Relaxed structures from a DFT study of HCO adsorbed on Rh(211) precovered with 1.7 acac per nm²

They can include metastable forms and reference structures, such as a clean host or a free molecule. Learned potentials proposed many of the starting structures, and made any amorphous part.

A slab (C16H22O7Rh120), relaxed in rev-vdW-DF2 with the first 60 atoms held:
165
Lattice="13.4753 0 0 -2.6951 13.2031 0 0 0 25" pbc="T T F"
Rh 6.738 0 6
Rh -0.27 1.32 6
Rh 6.199 2.641 6
Rh -0.808 3.961 6
Rh 5.66 5.281 6
Rh -1.347 6.601 6
Rh 5.121 7.922 6
Rh -1.887 9.242 6
Rh 4.582 10.562 6
Rh -2.426 11.883 6
Rh 2.156 0.44 6.778
Rh 8.624 1.76 6.778
Rh 1.617 3.081 6.778
Rh 8.085 4.401 6.778
Rh 1.078 5.721 6.778
Rh 7.546 7.042 6.778
Rh 0.539 8.362 6.778
Rh 7.007 9.682 6.778
Rh 0 11.002 6.778
Rh 6.468 12.323 6.778
Rh 11.05 0.88 7.556
Rh 4.043 2.2 7.556
Rh 10.511 3.521 7.556
Rh 3.504 4.841 7.556
Rh 9.972 6.161 7.556
Rh 2.965 7.482 7.556
Rh 9.433 8.802 7.556
Rh 2.426 10.122 7.556
Rh 8.894 11.443 7.556
Rh 1.887 12.763 7.556
Rh 0 0 8.334
Rh 6.468 1.32 8.334
Rh -0.539 2.641 8.334
Rh 5.929 3.961 8.334
Rh -1.078 5.281 8.334
Rh 5.39 6.601 8.334
Rh -1.617 7.922 8.334
Rh 4.851 9.242 8.334
Rh -2.156 10.562 8.334
Rh 4.312 11.883 8.334
Rh 8.894 0.44 9.112
Rh 1.887 1.76 9.112
Rh 8.355 3.081 9.112
Rh 1.347 4.401 9.112
Rh 7.816 5.721 9.112
Rh 0.808 7.042 9.112
Rh 7.277 8.362 9.112
Rh 0.27 9.682 9.112
Rh 6.738 11.002 9.112
Rh -0.269 12.323 9.112
Rh 4.312 0.88 9.89
Rh 10.78 2.2 9.89
Rh 3.773 3.521 9.89
Rh 10.241 4.841 9.89
Rh 3.234 6.161 9.89
Rh 9.702 7.482 9.89
Rh 2.695 8.802 9.89
Rh 9.163 10.122 9.89
Rh 2.156 11.443 9.89
Rh 8.624 12.763 9.89
Rh 13.188 1.316 10.642
Rh 5.646 5.277 10.646
Rh 5.101 7.92 10.646
Rh 11.036 11.877 10.646
Rh 6.171 2.637 10.656
Rh 12.642 3.961 10.656
Rh 12.107 6.597 10.65
Rh 11.561 9.238 10.658
Rh 4.558 10.562 10.657
Rh 4.022 13.196 10.652
Rh 2.146 0.429 11.413
Rh 8.588 1.758 11.405
Rh 1.597 3.073 11.394
Rh 8.062 4.391 11.412
Rh 1.057 5.721 11.39
Rh 7.534 7.042 11.4
Rh 0.511 8.361 11.397
Rh 6.985 9.676 11.399
Rh -0.027 11.004 11.428
Rh 6.449 12.324 11.395
Rh 11.04 0.889 12.202
Rh 4.045 2.214 12.239
Rh 10.516 3.489 12.218
Rh 3.509 4.848 12.183
Rh 9.974 6.163 12.182
Rh 2.961 7.488 12.208
Rh 2.431 10.114 12.241
Rh 8.899 11.444 12.182
Rh 1.886 12.758 12.203
Rh 9.437 8.808 12.258
Rh 0.019 0.012 12.981
Rh 6.46 1.319 13.023
Rh -0.533 2.64 13.006
Rh 5.92 3.969 13.037
Rh -1.076 5.277 13.037
Rh 5.419 6.618 12.993
Rh 11.855 7.912 13.025
Rh 4.86 9.246 13.014
Rh 11.312 10.563 13.021
Rh 4.33 11.89 13.036
Rh 8.866 0.448 13.692
Rh 1.879 1.78 13.681
Rh 8.33 3.075 13.706
Rh 1.318 4.403 13.669
Rh 7.79 5.724 13.699
Rh 0.778 7.035 13.687
Rh 7.28 8.374 13.701
Rh 0.248 9.641 13.685
Rh 6.713 11.004 13.68
Rh -0.297 12.333 13.761
Rh 3.249 6.156 14.438
Rh 8.625 12.763 14.425
Rh 4.305 0.879 14.455
Rh 10.784 2.185 14.488
Rh 3.715 3.542 14.501
Rh 10.169 4.863 14.491
Rh 9.68 7.479 14.473
Rh 2.679 8.767 14.482
Rh 9.113 10.146 14.518
Rh 2.092 11.422 14.488
O -0.824 12.075 15.814
H 0.536 1.842 16.158
C 10.197 5.586 16.257
H 6.086 7.98 16.266
H 5.161 9.513 16.287
H 10.516 12.81 16.312
C 9.46 13.102 16.348
O 4.359 0.496 16.421
O 3.304 4.057 16.419
H 5.032 5.908 16.445
C 4.017 6.319 16.422
O 9.007 10.768 16.444
C 11.918 1.335 16.474
H -0.549 3.235 16.491
H 0.825 5.059 16.539
C 2.954 5.337 16.499
O 10 6.804 16.48
C 3.933 7.76 16.51
C -0.115 11.298 16.516
C 1.34 11.282 16.506
C 8.521 12.012 16.511
C 2.166 12.482 16.514
H 4.239 13.036 16.505
O 10.745 1.885 16.569
O 2.826 8.437 16.563
C -0.34 2.186 16.734
C 5.227 8.504 16.714
H 6.46 11.46 16.686
H 1.787 10.422 17.013
H 10.405 4.914 17.122
C 1.598 5.617 17.089
H 1.363 6.688 17.072
H -0.53 9.301 17.119
H 3.934 11.363 17.086
C 3.559 12.395 17.085
H 6.797 13.182 17.09
C 7.172 12.154 17.157
H -1.911 10.426 17.32
C -0.823 10.324 17.414
H -0.08 2.111 17.805
H 5.412 8.592 17.8
H 1.595 5.258 18.134
H 3.541 12.773 18.122
H 7.265 11.871 18.221
H -0.506 10.457 18.46

A slab (C16H22O7Rh120), relaxed in rev-vdW-DF2 with the first 60 atoms held:
165
Lattice="13.4753 0 0 -2.6951 13.2031 0 0 0 25" pbc="T T F"
Rh 6.738 0 6
Rh -0.27 1.32 6
Rh 6.199 2.641 6
Rh -0.808 3.961 6
Rh 5.66 5.281 6
Rh -1.347 6.601 6
Rh 5.121 7.922 6
Rh -1.887 9.242 6
Rh 4.582 10.562 6
Rh -2.426 11.883 6
Rh 2.156 0.44 6.778
Rh 8.624 1.76 6.778
Rh 1.617 3.081 6.778
Rh 8.085 4.401 6.778
Rh 1.078 5.721 6.778
Rh 7.546 7.042 6.778
Rh 0.539 8.362 6.778
Rh 7.007 9.682 6.778
Rh 0 11.002 6.778
Rh 6.468 12.323 6.778
Rh 11.05 0.88 7.556
Rh 4.043 2.2 7.556
Rh 10.511 3.521 7.556
Rh 3.504 4.841 7.556
Rh 9.972 6.161 7.556
Rh 2.965 7.482 7.556
Rh 9.433 8.802 7.556
Rh 2.426 10.122 7.556
Rh 8.894 11.443 7.556
Rh 1.887 12.763 7.556
Rh 0 0 8.334
Rh 6.468 1.32 8.334
Rh -0.539 2.641 8.334
Rh 5.929 3.961 8.334
Rh -1.078 5.281 8.334
Rh 5.39 6.601 8.334
Rh -1.617 7.922 8.334
Rh 4.851 9.242 8.334
Rh -2.156 10.562 8.334
Rh 4.312 11.883 8.334
Rh 8.894 0.44 9.112
Rh 1.887 1.76 9.112
Rh 8.355 3.081 9.112
Rh 1.347 4.401 9.112
Rh 7.816 5.721 9.112
Rh 0.808 7.042 9.112
Rh 7.277 8.362 9.112
Rh 0.27 9.682 9.112
Rh 6.738 11.002 9.112
Rh -0.269 12.323 9.112
Rh 4.312 0.88 9.89
Rh 10.78 2.2 9.89
Rh 3.773 3.521 9.89
Rh 10.241 4.841 9.89
Rh 3.234 6.161 9.89
Rh 9.702 7.482 9.89
Rh 2.695 8.802 9.89
Rh 9.163 10.122 9.89
Rh 2.156 11.443 9.89
Rh 8.624 12.763 9.89
Rh 6.184 2.635 10.645
Rh 12.647 3.952 10.645
Rh 5.641 5.279 10.646
Rh 12.101 6.599 10.649
Rh 11.577 9.243 10.645
Rh 11.033 11.884 10.642
Rh 13.174 1.326 10.659
Rh 5.097 7.918 10.653
Rh 4.561 10.554 10.651
Rh 4.014 13.198 10.654
Rh 2.126 0.437 11.399
Rh 8.595 1.748 11.412
Rh 1.571 3.077 11.411
Rh 8.078 4.398 11.394
Rh 1.053 5.723 11.391
Rh 7.522 7.03 11.402
Rh 0.511 8.367 11.427
Rh 6.981 9.674 11.395
Rh -0.011 10.993 11.416
Rh 6.437 12.312 11.398
Rh 11.05 0.846 12.216
Rh 4.043 2.211 12.181
Rh 10.521 3.524 12.177
Rh 3.506 4.85 12.204
Rh 9.978 6.189 12.227
Rh 2.969 7.471 12.237
Rh 9.433 8.807 12.176
Rh 2.419 10.118 12.202
Rh 8.894 11.432 12.188
Rh 1.888 12.78 12.235
Rh 0 0.019 13.01
Rh 6.463 1.324 13.032
Rh 5.964 3.98 12.988
Rh -1.058 5.304 12.978
Rh 5.397 6.61 13
Rh 11.848 7.938 13.024
Rh 4.87 9.243 13.036
Rh -2.139 10.588 12.988
Rh 4.294 11.865 13.01
Rh -0.539 2.685 13.25
Rh 8.84 0.397 13.705
Rh 1.874 1.757 13.686
Rh 8.32 3.082 13.702
Rh 1.353 4.429 13.688
Rh 7.855 5.71 13.701
Rh 0.799 7.023 13.687
Rh 7.251 8.348 13.684
Rh 6.715 11 13.688
Rh -0.275 12.349 13.69
Rh 0.247 9.694 13.767
Rh 10.663 2.158 14.403
Rh 3.804 3.52 14.435
Rh 9.181 10.118 14.435
Rh 2.156 11.452 14.45
Rh 4.266 0.906 14.503
Rh 10.249 4.83 14.465
Rh 3.244 6.136 14.487
Rh 9.653 7.497 14.505
Rh 2.671 8.791 14.478
Rh 8.568 12.718 14.478
C 12.283 3.075 15.223
O 11.916 4.265 15.604
O -0.168 9.435 15.854
H 12.867 2.508 15.978
H -1.297 12.567 16.062
H 6.579 5.53 16.21
H 11.228 9.84 16.224
H 5.583 7.012 16.34
C 10.243 10.321 16.273
O 4.005 1.448 16.435
H 5.638 3.387 16.399
C 4.603 3.746 16.396
H -0.922 7.048 16.441
O 9.43 8.089 16.431
C 0.597 8.576 16.407
O 2.161 11.159 16.436
O 9.315 12.551 16.428
C 3.593 2.713 16.506
C 4.449 5.184 16.494
C 2.03 8.734 16.546
C 9.141 9.389 16.496
C 2.75 9.99 16.547
H 4.784 10.682 16.458
O 3.307 5.8 16.573
C 10.294 11.738 16.568
H 1.515 2.237 16.658
C 5.709 5.985 16.709
H 7.041 9.186 16.841
H 1.895 3.962 17.01
C -0.049 7.366 17.028
H 2.543 7.897 17.026
C -1.863 12.305 16.988
C 2.237 2.926 17.12
H 0.661 6.536 17.142
H 4.612 9.008 17.079
C 4.165 10.01 17.071
H 7.681 10.816 17.224
C 7.893 9.741 17.258
H -1.242 11.589 17.541
H 0.687 0.031 17.554
H 5.92 6.02 17.793
H -0.41 7.649 18.034
H 4.152 10.408 18.1
H 2.299 2.68 18.196
H 8.021 9.427 18.309
